{"formula": "NbW2Mo2", "sg": "Cm, no. 8", "case": "ε_biax = +2.4% in the (001) plane", "xc": "r²SCAN", "density of states within about 0.2 eV of the Fermi level [states/eV per atom]": 0.441, "energy relative to the unstrained cell [meV/atom]": 22.56, "mean in-plane stress, positive in tension [GPa]": 9.444}
{"formula": "PbRuO3Se", "sg": "Amm2, no. 38", "xc": "GGA-PBE", "density of states within about 0.2 eV of the Fermi level [states/eV per atom]": 0.566, "spin polarisation near the Fermi level [%]": 25.07, "largest spin moment on one atom [μB]": 0.611}
{"formula": "SrScIr4", "sg": "F-43m", "case": "+4.5% biaxial strain in the (001) plane", "xc": "GGA-PBE", "density of states within about 0.2 eV of the Fermi level [states/eV per atom]": 0.778}
{"formula": "TiCuInAl", "sg": "P4mm, no. 99", "case": "same cell size and shape as MnCuInAl", "xc": "GGA-PBE", "density of states within about 0.2 eV of the Fermi level [states/eV per atom]": 0.564, "mean Fermi velocity [10⁵ m/s]": 3.324}
{"formula": "Sc3YBN5", "sg": "R3m, no. 160", "xc": "GGA-PBE", "density of states within about 0.2 eV of the Fermi level [states/eV per atom]": 0.015}
{"formula": "NbMoN2", "sg": "P3m1, no. 156", "case": "at p = 12 GPa", "xc": "GGA-PBE", "density of states within about 0.2 eV of the Fermi level [states/eV per atom]": 0.611, "mean Fermi velocity [10⁵ m/s]": 3.048}
{"formula": "Ru2RhPt", "sg": "P3m1", "xc": "GGA-PBE", "density of states within about 0.2 eV of the Fermi level [states/eV per atom]": 1.225}
{"formula": "SrAl2Si2", "sg": "P-3m1, no. 164", "case": "at p = 3 GPa", "xc": "PW91", "density of states within about 0.2 eV of the Fermi level [states/eV per atom]": 0.133}
{"formula": "BiTe", "sg": "Fm-3m", "xc": "GGA-PBEsol", "density of states within about 0.2 eV of the Fermi level [states/eV per atom]": 0.772, "mean Fermi velocity [10⁵ m/s]": 12.28}
{"formula": "ZrMoSe2Te2", "sg": "Cm, no. 8", "case": "[001] axis strained by +2%, remaining dimensions unchanged", "xc": "GGA-PBEsol", "density of states within about 0.2 eV of the Fermi level [states/eV per atom]": 0.566}
{"formula": "BaSrRu2O6", "sg": "Amm2", "xc": "GGA-PBE", "density of states within about 0.2 eV of the Fermi level [states/eV per atom]": 0.590}
{"formula": "Hf2CoNiSi2", "sg": "R3m, no. 160", "case": "uniaxial [0001] strain of +1%", "xc": "revTPSS", "density of states within about 0.2 eV of the Fermi level [states/eV per atom]": 1.040, "spin polarisation near the Fermi level [%]": -36.29, "largest spin moment on one atom [μB]": 0.471}
{"formula": "RuTiCN", "sg": "P63mc, no. 186", "case": "at p = 2 GPa", "xc": "vdW-DF-cx", "density of states within about 0.2 eV of the Fermi level [states/eV per atom]": 0.441}
{"formula": "NbSi", "sg": "Cmmm, no. 65", "xc": "GGA-PBEsol", "density of states within about 0.2 eV of the Fermi level [states/eV per atom]": 0.516, "mean Fermi velocity [10⁵ m/s]": 7.200}
{"formula": "Sc2AlP3", "sg": "P-6m2, no. 187", "case": "at p = 10 GPa", "xc": "LDA (VWN)", "density of states within about 0.2 eV of the Fermi level [states/eV per atom]": 0.202}
{"formula": "VReSe4", "sg": "P-6m2", "case": "on the lattice of MoReSe4", "xc": "DFT-LDA", "density of states within about 0.2 eV of the Fermi level [states/eV per atom]": 0.973, "largest spin moment on one atom [μB]": 0.000}
{"formula": "AgGaTe2", "sg": "R3m", "xc": "r2SCAN+rVV10", "density of states within about 0.2 eV of the Fermi level [states/eV per atom]": 0.527, "mean Fermi velocity [10⁵ m/s]": 6.506}
{"formula": "NbWSe4", "sg": "P-6m2, no. 187", "xc": "GGA-PBEsol", "density of states within about 0.2 eV of the Fermi level [states/eV per atom]": 0.460}
{"formula": "ordered Ge0.75Sn0.25", "sg": "R3m, no. 160", "xc": "GGA-PBEsol", "density of states within about 0.2 eV of the Fermi level [states/eV per atom]": 0.084}
{"formula": "ScCoGa5", "sg": "P4/mmm", "xc": "GGA-PBE", "density of states within about 0.2 eV of the Fermi level [states/eV per atom]": 0.304}
{"formula": "SnN", "sg": "Fm-3m, no. 225", "xc": "GGA-PBE", "density of states within about 0.2 eV of the Fermi level [states/eV per atom]": 0.454, "mean Fermi velocity [10⁵ m/s]": 8.068, "shear modulus (Hill average) [GPa]": 54.77, "Young's modulus (Hill average) [GPa]": 143.4, "elastic constant C11 [GPa]": 191.7, "elastic constant C12 [GPa]": 91.67}
{"formula": "rock-salt ZrN", "sg": "Fm-3m", "case": "-2.4% uniaxial strain along [110]", "xc": "GGA-PBEsol", "density of states within about 0.2 eV of the Fermi level [states/eV per atom]": 0.317, "mean Fermi velocity [10⁵ m/s]": 10.32, "energy relative to the unstrained cell [meV/atom]": 7.036, "uniaxial stress, positive in tension [GPa]": -8.266}
{"formula": "Zr2SiGe", "sg": "C2/m", "xc": "WC", "density of states within about 0.2 eV of the Fermi level [states/eV per atom]": 0.441, "mean Fermi velocity [10⁵ m/s]": 3.780}
{"formula": "ZrMoSe4", "sg": "P-6m2, no. 187", "case": "same cell size and shape as ZrMoS4", "xc": "r2SCAN+rVV10", "density of states within about 0.2 eV of the Fermi level [states/eV per atom]": 0.179}